Calculated properties

Within DD-RSH-CAM, a neutral lithium interstitial defect in trigonal MnTi2Ba3O9 [P-3m1] (45 atoms per supercell) is found to have a calculated electronic gap between occupied and empty levels of 3.518 eV, a net μ_spin per cell of 10 μB and a largest single-site spin moment (m_max) of 3.562 μB.
trigonal Ga4NP2Sb (11-20) [P3m1] (7.6-Å-thick slab) was studied in SOGGA, where its valence band maximum below the vacuum level equals 4.86 eV.